{"compound": "USn3", "space_group": "P4/mmm", "method": "DFT-LDA", "magnetic moment per atom [μ_B/atom]": 0.00}
{"compound": "FeMnPtAu5 intermetallic", "space_group": "Pmm2", "method": "r²SCAN+rVV10", "magnetic moment per atom [μ_B/atom]": 0.97}
{"compound": "chromium vanadate (CrVO4)", "space_group": "C2/m", "system": "fixed NiVO4 cell", "method": "HSE06 hybrid DFT", "magnetic moment per atom [μ_B/atom]": 0.50}
{"compound": "Ta2MnCuPt12 intermetallic", "space_group": "I4/mmm", "method": "r2SCAN meta-GGA", "magnetic moment per atom [μ_B/atom]": 0.30}